Calculated properties

HSE06 + spin-orbit coupling gives electrons in Ag2SeO3 in P21/c a S (600 K, doping 1e+18 cm⁻³) of -575 uV/K, a S (600 K, doping 1e+19 cm⁻³) of -378 uV/K, a S (600 K, doping 1e+20 cm⁻³) of -191 uV/K and a S (600 K, doping 1e+21 cm⁻³) of -50 uV/K.
r2SCAN predicts that hexagonal perovskite Ru2CaBa3O9 has a net magnetization of 0.00 Bohr magnetons per atom.